## Nb$_{4}$CrN$_{5}$ (I4/m, tetragonal)
MACE-MPA-0 (machine-learned potential) results
lowest optical-branch frequency at the BZ center (negative for an imaginary mode): 48.27 cm^-1

## RbCuCl3 (I4/mmm)
PBEsol results
ΔE$_{f}$: -1.19 eV per atom

## SrRuRhP$_{2}$(100) surface (I$\bar{4}$m2, tetragonal), 3.9 Å film
r2SCAN results
surface energy: 1.40 J/m2

## TiPd5Cu2 (I4/mmm)
EAM (force field) results
lowest optical-branch frequency at the BZ center (negative for an imaginary mode): 95.97 cm^-1

## Nb$_{3}$Ru (Pm$\bar{3}$n, cubic), neutral C at an interstitial site ($\mathrm{C_{i}}$), 32-atom cell, Ru-rich
r²SCAN+SOC results
remark: doubtful: it includes the strain energy of another functional's geometry
formation energy E$_{f}$: 0.99 eV

## TaW$_{3}$S$_{5}$Te$_{3}$ (Pm, monoclinic), neutral vacancy on the Te sublattice (VTe) (site 1 of 3), 24-atom cell
HISS results
density of states N(E) averaged over approximately E$_{F}$ ± 0.4 eV: 0.285 states/eV per atom

## ScAuIn (P$\bar{6}$2m, hexagonal), neutral vacancy on the Au sublattice (VAu) (next to 6 In and 3 Sc), 27-atom cell
HSE12 results
density of states N(E) averaged over approximately E$_{F}$ ± 0.4 eV: 0.259 states/eV per atom

## Ca$_{6}$Zn$_{5}$Ga(010) surface (Cmmm, orthorhombic), 7.6 Å film
HSE06 results
remark: doubtful: it includes the strain energy of another functional's geometry
surface energy: 0.71 J/m2